At the PBEsol level, a neutral niobium antisite on the vanadium site in TaNbVN3 (P3m1) (24-atom cell, from the pure elements) shows a ΔEf of -0.12 eV.
According to SevenNet-l3i5 (machine-learned potential), a neutral sulfur antisite on the tellurium site in ReSTe (I-4m2) (24-atom cell, from the pure elements) has a ΔEf of -0.18 eV.
At the MACE-MPA-0 (machine-learned potential) level, a neutral native indium interstitial in In2GeSiO7 (Cm) (33-atom cell, from the pure elements) shows a ΔEf of 2.63 eV.
At the PET-OMat-S (machine-learned potential) level, a neutral tantalum monovacancy in a sheet of TaAsBr (36-atom cell, from the pure elements) shows a ΔEf of 1.37 eV.
At the PBE level, a neutral antimony monovacancy in Al3PAsSb (Cm) (36-atom cell, from the pure elements) (remark: doubtful: it includes the strain energy of another functional's geometry) shows a ΔEf of 2.86 eV.
According to PBEsol, a neutral B interstitial in ThSb2 (Cmme) (under +1.5% of biaxial strain in the (110) plane, 24-atom cell, Sb-rich) (remark: doubtful) has a ΔEf of 1.28 eV.
According to r²SCAN, a neutral Te vacancy (site 7 of 9) in a sheet of Bi5SbTe9 (30-atom cell, from the pure elements) has a ΔEf of 1.56 eV.
At the PBE level, a neutral magnesium antisite on the lithium site in LiMg2Pt (R-3m) (under +2% of biaxial strain in the (111) plane, 32-atom cell, from the pure elements) shows a ΔEf of 0.36 eV.
At the PBEsol level, a neutral sodium antisite on the cerium site in NaBaCeAsO6 (F-43m) (40-atom cell, from the pure elements) shows a ΔEf of 9.49 eV.
According to PBE, a neutral Cu vacancy (site 1 of 2) in Cu3PS4 (Pmn21) (32-atom cell, from the pure elements) has a ΔEf of 0.41 eV.
At the PBE+D3(BJ) level, neutral hydrogen in an interstitial position in TaMo3S8 (P-6m2) (36-atom cell, from the pure elements) shows a ΔEf of 1.32 eV.
According to r²SCAN, neutral fluorine in an interstitial position in ordered Cd0.5Hg0.5S0.5Se0.5 (R3m) (28-atom cell, from the pure elements) has a ΔEf of -1.77 eV.
According to PBEsol, a neutral fluorine monovacancy (site 1 of 3) in MnFe3F8 (Cmmm) (24-atom cell, from the pure elements) (remark: not the ground state; doubtful) has a ΔEf of 4.36 eV.
According to PBEsol, a neutral oxygen monovacancy (next to 2 Nb) in ordered KTa0.5Nb0.5O3 (P4/mmm) (40-atom cell, from the pure elements) (remark: doubtful: it includes the strain energy of another functional's geometry) has a ΔEf of 4.91 eV.
At the PBEsol level, neutral hydrogen in an interstitial position in θ-TaN (36-atom cell, N-rich) shows a ΔEf of 1.01 eV.
According to r²SCAN, a neutral hafnium antisite on the titanium site in ordered Hf0.75Ti0.25C (C2/m) (32-atom cell, from the pure elements) (remark: doubtful: it includes the strain energy of another functional's geometry) has a ΔEf of -0.21 eV.